Formula  Symmetry  Theory  Electron effective mass m* [m₀]
NaAuBr2  R-3m  r2SCAN  0.44